Simulation summary

Q: What does r2SCAN+rVV10 give for BCl$_3$* on bixbyite Y$_2$O$_3$(111) fluorinated with 3.1 bridging F per nm² (coverage 0.52 per nm², intact)?
A: The d$_{min}$(Cl_ads-Y_surf) is 2.76 Å, the d$_{min}$(B_ads-O_surf) is 1.39 Å and the largest change in B–Cl bond distance upon adsorption is 0.281 Å.